Simulation summary

Hf4Si3Ge in Pm-3m
functional: MS2
remark: doubtful: it includes the strain energy of another functional's geometry
E_mix (ref. HfSi and HfGe, both Fm-3m): 0.093 meV atom⁻¹

Hf4SiGe3 in Pm-3m
functional: sX-LDA
remark: doubtful: it includes the strain energy of another functional's geometry
E_mix (ref. HfSi and HfGe, both Fm-3m): 2.340 meV atom⁻¹